Computed values

- Cs₃PS₃ (R3m), ε_[1-100] = -1.5%, uniaxial: TM calculated band gap 2.4 eV
- ZnCdRb₂F₆ (Fm-3m): PBEsol calculated band gap 3.2 eV
- Y₃CdC (Pm-3m): HISS calculated band gap 0.0 eV
- Y3As2Bi (P-3m1), -1.6% biaxial strain in the (0001) plane: r²SCAN calculated band gap 0.0 eV
- Zn₂Cd₂S₃Se (Cmm2): HSE06 calculated band gap 2.2 eV
- ordered Sc₀.₇₅Al₀.₂₅N (Pm-3m), ε_[001] = -2.25%, uniaxial: r²SCAN calculated band gap 0.7 eV
- InSc₂N₃ (P-3m1), ε_[0001] = -0.5%, uniaxial: DD-PBE0 calculated band gap 1.8 eV
- PbBi₂CdO₆ (R3): PBEsol calculated band gap 1.7 eV